| formula | method | Ni-C bond length within the adsorbate [Å] | Ni-N bond length within the adsorbate [Å] |
|---|---|---|---|
| Ni(CH3CH(CH3)NCHCHNC(CH3)CH3) on the Ni/Si-terminated NiSi(111) surface | rev-vdW-DF2 | 2.10 | 2.08 |